DFT (LDA) predicts that triclinic KZr5Te10 (space group No. 2) has a calculated Eg of 0.0 eV.